DFT results

Compound  Symmetry  Case  Method  Remark  Heat of formation [eV/atom]  measured
LuTaS2Se2  Pm  -  DFT (LDA)  doubtful: it includes the strain energy of another functional's geometry  -1.28  -
TiWN  P3m1  -  PET-MAD-S 1.6 (machine-learned potential)  -  -0.86  -
CdZnBr4  C2/m  -  PBE+D3  doubtful: it includes the strain energy of another functional's geometry  -1.06  -
PtSnS  P213  -  DFT-PBE  doubtful: it includes the strain energy of another functional's geometry  -0.55  -
ScAlN2  R-3m  -  DFT (LDA)  doubtful: it includes the strain energy of another functional's geometry  -1.96  -
Sn4S5Se3  Cm  -  optB88-vdW  doubtful: it includes the strain energy of another functional's geometry  -0.38  -
PdCo2IrSi8  P2/m  -  r²SCAN+rVV10  doubtful: it includes the strain energy of another functional's geometry  -0.39  -
LiAg3H4F8  R-3m  -  DFT-PBEsol  -  -1.54  -
Ti2N2ClBr  R3m  -  PET-OMat-S+D3(BJ) (machine-learned potential)  -  -1.61  -
Ga5As3Sb2  C2  -  DFT-PBE  -  -0.26  -
BaCa3Zn2N4  Amm2  -  DFT (LDA)  -  -0.83  -
WMoTe4  -  nanosheet  DFT-PBE  -  -0.13  -
beta-InSe  P63/mmc  -  PBE+D3(BJ)  -  -0.48  InSe (phase not stated): formation enthalpy -120 kJ/mol, or -0.622 eV/atom
ScSnGeSbSe3S2  P3m1  -  rVV10  -  -0.72  -
Re3S4Cl  P-1  -  MACE-MPA-0+D3(BJ) (machine-learned potential)  -  -0.69  -
thenardite (Na2SO4)  Fddd  -  DFT (LDA)  -  -2.06  formation enthalpy -1384.5 kJ/mol (298 K)
PtGe4  P4/nbm  -  DFT-PBE  doubtful: it includes the strain energy of another functional's geometry  -0.07  -
Mo2CoS4  C2/m  -  PET-OMat-S (machine-learned potential)  -  -0.62  -
Ga4N3As  Cm  -  DFT-PBEsol  -  -0.25  -
FeSe  P4/nmm  -  DFT-r2SCAN  doubtful: it includes the strain energy of another functional's geometry  -0.04  formation enthalpy -75.3 kJ/mol, or -0.39 eV/atom (298 K)
AlTaO4  C2/m  -  DFT-PBE  -  -2.99  -
Zn4Se3O  Amm2  -  SevenNet-l3i5 (machine-learned potential)  -  -0.73  -
In2Ga3As5  R3m  -  r²SCAN+D3(BJ)  doubtful: it includes the strain energy of another functional's geometry  -0.38  -
MgCrO4  Cmcm  -  DFT-PBE  doubtful: it includes the strain energy of another functional's geometry  -2.07  MgCrO4 (phase not stated): formation enthalpy -321.1 kcal/mol (298 K)